derived from HSE06, and from the study of doping limits (r2SCAN, against HSE06's band edges) run on MgSi2B12 (C2/m, no. 12) finished: energy difference between the n-type and p-type doping limits = 1.90 eV
derived from HSE06, and from the study of doping limits (r2SCAN, against HSE06's band edges) run on Na3Y4AgSe6S2 (P3m1, no. 156) finished: energy difference between the n-type and p-type doping limits = 0.02 eV
derived from HSE06, and from the study of doping limits (r2SCAN+rVV10, against HSE06's band edges) run on Zn3Al2GeSe8 (P-4) finished: energy difference between the n-type and p-type doping limits = 0.91 eV
derived from HSE06, and from the study of doping limits (r2SCAN, against HSE06's band edges) run on CaIn2I4 (Pnma, no. 62) finished: energy difference between the n-type and p-type doping limits = 0.94 eV
derived from HSE06, and from the study of doping limits (r2SCAN, against HSE06's band edges) run on Tl2ZrO3 (Pnma, no. 62) finished: energy difference between the n-type and p-type doping limits = 1.64 eV
derived from HSE06, and from the study of doping limits (r2SCAN, against HSE06's band edges) run on Li2MgGeTe4 (Pmn21, no. 31) finished: energy difference between the n-type and p-type doping limits = 0.62 eV
derived from HSE06, and from the study of doping limits (r2SCAN+rVV10, against HSE06's band edges) run on Ga3AsS3 (Pc) finished: energy difference between the n-type and p-type doping limits = 1.39 eV
derived from HSE06, and from the study of doping limits (r2SCAN+rVV10, against HSE06's band edges) run on K29Li3Si32 (R-3, no. 148) finished: energy difference between the n-type and p-type doping limits = -0.20 eV